Simulation summary

With r²SCAN, we obtain for Gd2YMg3Rh2Cu [Amm2, orthorhombic] a V_zz at the Rh nucleus of 6.82 ×10²¹ V/m², a η of the EFG at Rh of 0.27, a V_zz at the Cu nucleus of 1.49 ×10²¹ V/m², a η of the EFG at Cu of 0.39, a Cu quadrupolar coupling constant C_Q (absolute value) of 7.92 MHz and a highest nuclear quadrupole resonance frequency of copper of 4.06 MHz.